We ran DFT (r2SCAN) on cubic Zr₃Ni₃As₄ [I-43d] and found that its electron density of states mass is 1.1 m_e, its effective density of conduction states at 300 K is 2.7e+19 per cm³, its distance to the next conduction band is 0.00 eV, its hole mass is 2.1 m_e, its hole density of states mass is 9.6 m_e and its effective density of valence states at 300 K is 7.4e+20 per cm³.
We ran r2SCAN+U on rhombohedral CeCr₂VO₆ [R3] and found that its electron density of states mass is 15 m_e, its effective density of conduction states at 300 K is 1.4e+21 per cm³, its distance to the next conduction band of its spin is 0.78 eV, its distance to the conduction bottom of the other spin is 0.80 eV, its hole density of states mass is 32 m_e and its effective density of valence states at 300 K is 4.5e+21 per cm³.
We ran r2SCAN+rVV10 on orthorhombic Cs₂Pd₃S₄ [Fmmm] and found that its electron density of states mass is 3.5 m_e, its effective density of conduction states at 300 K is 1.7e+20 per cm³, its distance to the next conduction band is 0.14 eV, its hole mass is 3.2 m_e, its hole density of states mass is 2.7 m_e and its effective density of valence states at 300 K is 1.1e+20 per cm³.
When monoclinic Rb₂Nb₃Cl₉ [C2/m] is calculated with r2SCAN+rVV10, the electron density of states mass is 14 m_e, the effective density of conduction states at 300 K is 1.3e+21 per cm³, the distance to the next conduction band is 0.00 eV, the hole mass is 11 m_e, the hole density of states mass is 6.3 m_e and the effective density of valence states at 300 K is 4e+20 per cm³.
When rhombohedral RbBiO₃ [R-3] is calculated with DFT (r2SCAN), the electron density of states mass is 0.51 m_e, the effective density of conduction states at 300 K is 9.1e+18 per cm³, the distance to the next conduction band is 2.13 eV, the hole mass is 8.8 m_e, the hole density of states mass is 24 m_e and the effective density of valence states at 300 K is 2.9e+21 per cm³.
We ran DFT (r2SCAN) on orthorhombic TlV₂SbO₈ [Pnma] and found that its electron density of states mass is 6.4 m_e, its effective density of conduction states at 300 K is 4e+20 per cm³, its distance to the next conduction band is 0.00 eV, its hole mass is 12 m_e, its hole density of states mass is 20 m_e and its effective density of valence states at 300 K is 2.2e+21 per cm³.
When Bi4(Te2O10)(IO3)2Cl2 [Cc] is calculated with DFT (r2SCAN), the electron density of states mass is 3.7 m_e, the effective density of conduction states at 300 K is 1.8e+20 per cm³, the distance to the next conduction band is 0.00 eV, the hole mass is 6.5 m_e, the hole density of states mass is 7.9 m_e and the effective density of valence states at 300 K is 5.6e+20 per cm³.
When monoclinic Cs₂MgCd₂Te₄ [C2/m] is calculated with r2SCAN+rVV10, the electron density of states mass is 1.2 m_e, the effective density of conduction states at 300 K is 3.3e+19 per cm³, the distance to the next conduction band is 0.16 eV, the hole mass is 0.96 m_e, the hole density of states mass is 2.5 m_e and the effective density of valence states at 300 K is 9.8e+19 per cm³.